DFT results

AlCpCl adsorbed on Al-terminated D023-ZrAl3(110) by r2SCAN+rVV10//rev-vdW-DF2 (remark: the same calculation in rev-vdW-DF2 missed its lab check) => formation energy (against Al(s), CH4(g), HCl(g) and H2(g)) 3.80 eV
H/MoSi2(112) (tetragonal, Si termination, O precoverage 7.3 nm⁻²), 1.24 nm² cell by rev-vdW-DF2 (remark: this method missed its lab check on clean surfaces; the surface itself rearranges; the layer rearranges into a lower form than its reference; may include a further rebuilding of the surface) => formation energy (against H2(g)) 0.10 eV, change in adsorption energy from the clean surface (positive if weaker) 0.62 eV
SiO2/GaN(1-100) interface with a nearby oxygen vacancy, 2.3 Å into the amorphous SiO2 from interface 1, at a site bonded to 2 Si, Fermi level at the VBM of GaN, against O2 molecules by hybrid DFT (HSE06) (remark: one site in one model; not checked against measurements) => formation energy (charge +2) 2.60 eV, formation energy (charge +1) 4.50 eV, formation energy (charge 0) 5.42 eV
Al(CH₃CH(CH₂)CH₃)3Cl/Ni₂Al₃(10-11) (Al-terminated) by rev-vdW-DF2 (remark: this method missed its lab check) => formation energy (against Al(s), CH4(g), HCl(g) and H2(g)) 4.44 eV